* Cd2Zn2Te3Se (C2): the study of doping limits (r2SCAN, against HSE06's band edges) upper limit of the Fermi level under n-type doping, measured down from the CBM -0.256 eV, lowest Fermi level attainable by p-type doping, referenced to the VBM -0.34 eV